Calculated properties

Calculations on FeMg₂SbO₆ [R3] with r2SCAN+SOC yield a magnetic anisotropy constant of 0.027 MJ/m³ and a magnetic anisotropy energy of 0.018 meV per magnetic atom.
Calculations on ThCr2Si2-type Co₂TlS₂ with r2SCAN+SOC yield a magnetic anisotropy constant of -0.34 MJ/m³ and a magnetic anisotropy energy of -0.10 meV per magnetic atom.
With r²SCAN, we obtain for Hf2Pt9Zn [P4/mmm] a field gradient Vzz (Hf) of -1.15 ×10²¹ V/m², a quadrupole coupling size (Hf) of 93.9 MHz and a highest NQR line (Hf) of 20.1 MHz.
With r²SCAN, we obtain for the 193Ir Mössbauer spectrum of Co2Ir [C2/m] a quadrupole splitting (Ir) of 0.58 mm/s, a field gradient Vzz (Ir) of 3.44 ×10²¹ V/m² and a field gradient's asymmetry (Ir) of 0.80.
With r2SCAN+SOC, we obtain for CuPd₆V [P4/mmm] an orbital moments (spins along c, V) of 0.021 μB and an orbital moments (spins along a, V) of 0.022 μB.
With r²SCAN, we obtain for ordered Hf₂.₅Ti₀.₅Fe₂ [P4/mmm] a nearest neighbours (Hf–Fe) of 2.70 Å and a nearest neighbours (Hf–Ti) of 3.00 Å.
With r2SCAN+SOC, we obtain for ZnRuCoMn [F-43m] a magnetic anisotropy constant of -1.12 MJ/m³ and a magnetic anisotropy energy of -0.18 meV per magnetic atom.
Calculations on the 197Au Mössbauer spectrum of InAu₂Mg₄ [R-3m] with r²SCAN yield a quadrupole splitting (Au) of 0.16 mm/s, a field gradient Vzz (Au) of 1.48 ×10²¹ V/m² and a field gradient's asymmetry (Au) of 0.00.
With r2SCAN+SOC, we obtain for AlCuCoSc [F-43m] a magnetic anisotropy constant of -0.084 MJ/m³ and a magnetic anisotropy energy of -0.030 meV per magnetic atom.
With r2SCAN with HSE06 band edges, we obtain for Al on Ti's site in Pb4Zr3TiO12 [P1] a unpaired electrons (charge 0) of 1 and a unpaired electrons (charge -1) of 0.00.
With r²SCAN, we obtain for the 193Ir Mössbauer spectrum of SrCoIrO6 [P312] a quadrupole splitting (Ir) of 1.78 mm/s, a field gradient Vzz (Ir) of 11.2 ×10²¹ V/m² and a field gradient's asymmetry (Ir) of 0.38.
With r²SCAN, we obtain for RbK2CeF8 [I-4m2] a Curie temperature of 24 K, a spin wave stiffness of 123 meV Å² and an exchange stiffness of 0.22 pJ/m.
Calculations on the In₀.₁₈₇₅Al₀.₅₆₂₅Ga₀.₂₅P–AlP₀.₄₃₇₅As₀.₅₆₂₅ heterointerface, pseudomorphic on AlAs₀.₄₃₇₅P₀.₅₆₂₅(001) with HSE06+SOC yield an electron barrier from the first layer into the second of -0.141 eV.
With r²SCAN, we obtain for Cr2MnAl [F-43m] a magnetic moment of 1.0 μB per atom.
With r²SCAN, we obtain for the Ti₀.₈Ca₀.₂O₁.₈/Si interface (remark: a learned potential made the glass; this method failed its lab check) an insulator density of 3.295 g/cm³ and an insulator's optical permittivity of 4.265.
Calculations on the point defect Ba(Sr) in Sr₃Ba₃Sb₂N₂ [P6₃/mmc] (in the growth that favours it most) with r2SCAN+rVV10 with HSE06 band edges yield a formation energy with Fermi level at valence band top (charge +1) of 0.32 eV and a formation energy with Fermi level at valence band top (charge 0) of 0.12 eV.